Calculated properties

Within r2SCAN+rVV10, a Pca2_1 HfO2 (101) slab in vacuum (8 cation layers) (polar c axis, F⁻ adsorption on the positive face and F-for-O substitution on the negative face, 2 of each per 36 Å² surface cell) (remark: not checked against measurements; it may have no barrier to the lower form; only metastable) is found to have a spacing between cation layers 1 and 2 (counted from the polarization's positive face) of 1.535 Å, a spacing between cation layers 2 and 3 (counted from the polarization's positive face) of 1.930 Å, a spacing between cation layers 3 and 4 (counted from the polarization's positive face) of 1.678 Å, a spacing between cation layers 4 and 5 (counted from the polarization's positive face) of 1.870 Å, a spacing between cation layers 5 and 6 (counted from the polarization's positive face) of 1.761 Å and a spacing between cation layers 6 and 7 (counted from the polarization's positive face) of 1.845 Å.
Within r2SCAN+rVV10, an unsupported (001) nanosheet comprising 6 cationic layers of m-ZrO2 (P21/c) (εxx = εyy = +1.5%, clean slab) (remark: not checked against measurements) is found to have a spacing between cation layers 1 and 2 (counted from the surface, mean of both faces) of 2.631 Å, a spacing between cation layers 2 and 3 (counted from the surface, mean of both faces) of 2.616 Å and a spacing between cation layers 3 and 4 (counted from the surface, mean of both faces) of 2.610 Å.
Within r2SCAN+rVV10, a free-standing (001) slab of tetragonal (P42/nmc) Hf0.5Zr0.5O2 with 6 cation layers (hkl for a 3.6 × 3.6 × 5.2 Å cell, Hf/Zr planes alternating, +1 O (peroxide) per face per 26 Å²) (remark: not checked against measurements) is found to have a spacing between cation layers 1 and 2 (counted from the surface, mean of both faces) of 2.601 Å, a spacing between cation layers 2 and 3 (counted from the surface, mean of both faces) of 2.604 Å and a spacing between cation layers 3 and 4 (counted from the surface, mean of both faces) of 2.601 Å.